Within GGA-PBEsol, a neutral V_Si center in rhombohedral Sr₂CuSi (#160) (pure-element reservoirs, 28-atom supercell) is found to have an E_f of 2.0 eV. Within DFT-LDA, a neutral Fe-on-Co antisite (next to 12 Co) in FeCo7 (Fm-3m) (32-atom cell, Fe-rich) (remark: doubtful: it includes the strain energy of another functional's geometry) is found to have an E_f of 0.0 eV. A neutral Rhᵢ center in monoclinic La₃Rh₂Pt₇ (#12) (pure-element reservoirs, 36-atom supercell) was studied in GGA-PBEsol, where its E_f equals 1.9 eV. A neutral O vacancy (next to 1 Fe and 1 Li) in LiFePb2O6 (R3) (40-atom cell, from the pure elements) was studied in GGA-PBEsol (remark: doubtful: the cell isn't fully relaxed), where its E_f equals 1.5 eV. Within mBEEF, a neutral V_Y center in trigonal YPdAs (#157) (pure-element reservoirs, 27-atom supercell) (remark: doubtful: it includes the strain energy of another functional's geometry) is found to have an E_f of 3.7 eV. Within MACE-MPA-0 (machine-learned potential), a neutral V_O center (site 3 of 8) in monoclinic ordered Sr₀.₂₅Ca₀.₇₅SnO₃ (#6) (pure-element reservoirs, 40-atom supercell) is found to have an E_f of 4.4 eV. A neutral Hf_Rh center in tetragonal Hf₂ZrRh (#123) (pure-element reservoirs, 32-atom supercell) was studied in r²SCAN, where its E_f equals 3.1 eV. A neutral Ta vacancy (next to 2 Mo, 6 Ta and 6 W) in Ta5W5Mo2 (C2/m) (36-atom cell, from the pure elements) was studied in GGA-PBEsol, where its E_f equals 4.4 eV. Within r2SCAN+SOC, a neutral V_Zn center (site 2 of 3) in orthorhombic Ba₄PdZn₃ (#25) (pure-element reservoirs, 32-atom supercell) (remark: doubtful: it includes the strain energy of another functional's geometry) is found to have an E_f of 0.7 eV. A neutral V_Al center in tetragonal RuPtAl₂ (#123) (pure-element reservoirs, 32-atom supercell) was studied in PET-MAD-S 1.6 (machine-learned potential), where its E_f equals 3.1 eV. Within r²SCAN, a neutral V_S center (next to 1 Cd and 5 Pb) in monoclinic Pb₆CdSnS₈ (#10) (pure-element reservoirs, 32-atom supercell) is found to have an E_f of 2.5 eV. A neutral V_O center (site 1 of 2) in rhombohedral Zr₄O (#148) (supercell of 30 atoms, under zirconium-rich conditions) was studied in GGA-PBEsol, where its E_f equals -0.1 eV. Within r²SCAN, a neutral V_Ru center (site 4 of 4) in tetragonal Nb₃Ru₇Ir₂ (#115) (pure-element reservoirs, 48-atom supercell) is found to have an E_f of 2.4 eV. Within r²SCAN, a neutral Fe vacancy in Ti2FeCoSb2 (I-42d) (24-atom cell, from the pure elements) is found to have an E_f of 0.4 eV. A neutral V_Pd center in tetragonal Be₁₂Pd (#139) (supercell of 52 atoms, under beryllium-rich conditions) was studied in GGA-PBEsol, where its E_f equals 3.0 eV. Within r²SCAN, a neutral V_Cd center (site 3 of 3) in rhombohedral Cd₃Zn₄S₄Se₃ (#160) (pure-element reservoirs, 42-atom supercell) is found to have an E_f of 4.0 eV. Within GGA-PBEsol, a neutral Al_Cu center (site 2 of 2) in trigonal Ag₃Cu₂Al (#156) (pure-element reservoirs, 24-atom supercell) (remark: doubtful) is found to have an E_f of -0.8 eV. Within r²SCAN, a neutral V_Zn center (site 1 of 2) in triclinic SnZnO₂ (#2) (pure-element reservoirs, 32-atom supercell) is found to have an E_f of 2.2 eV. Within PET-OMat-S (machine-learned potential), a neutral Ni_Fe center (next to 4 Ni, 4 Pd and 4 Pt) in tetragonal Fe₂Pt₂PdNi₃ (#99) (pure-element reservoirs, 32-atom supercell) is found to have an E_f of 0.3 eV. A neutral V_Co center in tetragonal RuIr₂Co (#119) (pure-element reservoirs, 32-atom supercell) was studied in r²SCAN (remark: doubtful: the cells may be in different spin or electronic states, so their differences needn't come from the stated change), where its E_f equals 1.5 eV. Within HSE, a neutral V_Ge center in trigonal Ca₃AuIn₃Ge₂ (#157) (pure-element reservoirs, 27-atom supercell) (remark: doubtful: it includes the strain energy of another functional's geometry) is found to have an E_f of 1.2 eV. A neutral Cu-on-Ge antisite (site 1 of 2) in Ba2CuGe3 (Fmmm) (24-atom cell, from the pure elements) was studied in HSE (remark: doubtful: it includes the strain energy of another functional's geometry), where its E_f equals 1.6 eV. A neutral V_Sn center (site 1 of 2) in rhombohedral Sn₂Si₆C₇Ge (#160) (pure-element reservoirs, 48-atom supercell) was studied in DFT-LDA, where its E_f equals 4.6 eV. A neutral In vacancy (next to 1 Ga, 1 Se and 2 Te) in In3GaTe2Se2 (Pm) (32-atom cell, from the pure elements) was studied in r2SCAN+D3(BJ), where its E_f equals 2.4 eV.